Simulation summary

* bare amorphous InGaZnO4, recoil ejection of O from the surface, kick along the outward normal to the O atom, which has 1 O-In and 1 O-Ga bonds to the surface and is outermost, 1.16 nm² cell at 0 K, one trajectory after a recoil of 6.035 eV: r²SCAN molecular dynamics (remark: a learned potential made the glass) height gained by the oxygen atom after 6.61 fs 0.53 Å, height gained by the oxygen atom after 15.31 fs 1.05 Å, height gained by the oxygen atom after 27.83 fs 1.57 Å, height gained by the oxygen atom after 44.16 fs 2.07 Å, height gained by the oxygen atom after 62.16 fs 2.52 Å
* methylated amorphous SiO2 with 2.8 × 10¹⁴ Si-CH3/cm² and 1.4 × 10¹⁴ OH/cm² (SiOCH model), bis(ethylcyclopentadienyl)ruthenium adsorbed on a full inhibitor layer of (dimethylamino)dimethyl(3,3,3-trifluoropropyl)silane (bound by SiMe2(C2H4CF3)(NMe2) + H* → SiC5H10F3* + C2H7N; 0.7 per nm²), simulation cell cross-section 1.45 nm²: transition-state theory on optB88-vdW//r²SCAN+rVV10 (remark: not checked against measurements; one patch of a glass that a learned potential made; the slab may have a lower form; with estimated vibrations) Arrhenius desorption activation energy of the intact molecule at 250 °C 0.89 eV, common logarithm of k_des in s⁻¹ for the molecularly adsorbed species leaving intact at 150 °C 7.6, common logarithm of k_des in s⁻¹ for the molecularly adsorbed species leaving intact at 250 °C 9.7, common logarithm of k_des in s⁻¹ for the molecularly adsorbed species leaving intact at 350 °C 11.0